DFT results

| Crystal | Method | Remark | Thermochemical threshold at 0 K [eV] |
|---|---|---|---|
| gas-phase dissociative ionization e⁻ + Mo(O)EtCl → Mo(O)Et⁺ (rearranged) + Cl + 2 e⁻ | B2GP-PLYP-D3(BJ)//ωB97X-D3(BJ) | not checked against measurements; a ground state's spin is unsure | 11.82 |
| gas-phase dissociative ionization e⁻ + HfF(NMe2) → HfF + NMe2⁺ + 2 e⁻ | B2GP-PLYP-D3(BJ)//ωB97X-D3(BJ) | not checked against measurements; a ground state's spin is unsure; the ion is taken intact, though it has a lower isomer | 12.83 |
| gas-phase DI channel e⁻ + CoHF → 2e⁻ + CoH⁺ + F | B2GP-PLYP-D3(BJ)//ωB97X-D3(BJ) | not checked against measurements | 13.00 |
| reaction GeOCl(g) + e⁻ → GeO⁻(g) + Cl(g) | B2GP-PLYP-D3(BJ)//ωB97X-D3(BJ) | not checked against measurements | 0.93 |
| gas-phase ion-pair formation e⁻ + SiH2MeCl → SiH2Cl⁺ + CH3⁻ + e⁻ | ωB97M-V//ωB97X-D3(BJ) | not checked against measurements | 11.64 |
| IrOBr3 + Br⁺ + 2e⁻ channel in the electron ionization of gas-phase IrOBr4 | PBE0-D3(BJ)//ωB97X-D3(BJ) | not checked against measurements | 12.80 |
| gas-phase dissociative ionization e⁻ + HfI(NMe2) → Hf(NMe2) + I⁺ + 2 e⁻ | ωB97M-V//ωB97X-D3(BJ) | not checked against measurements; includes a large, rough spin-orbit shift | 13.90 |
| gas-phase dissociative ionization e⁻ + Bi(vinyl) → Bi⁺ + C2H3 + 2 e⁻ | PBE0-D3(BJ)//ωB97X-D3(BJ) | not checked against measurements; an atom's spin-orbit lowering may be too small | 9.53 |
| the gas-phase dissociative ionization e⁻ + SiH3(vinyl) → SiH2(vinyl)⁺ + H + 2 e⁻ | PBE0-D3(BJ)//ωB97X-D3(BJ) | not checked against measurements | 10.85 |
| the gas-phase dissociative ionization e⁻ + GaF → Ga + F⁺ + 2 e⁻ | CCSD(T)//ωB97X-D3(BJ) | not checked against measurements | 23.32 |
| the gas-phase dissociative ionization e⁻ + VI → V⁺ + I + 2 e⁻ | ωB97M-V//ωB97X-D3(BJ) | not checked against measurements; includes a large, rough spin-orbit shift | 9.52 |
| H⁻ + SiHF⁺ ion-pair channel of gas-phase SiH2F under electron impact | ωB97M-V//ωB97X-D3(BJ) | not checked against measurements | 11.00 |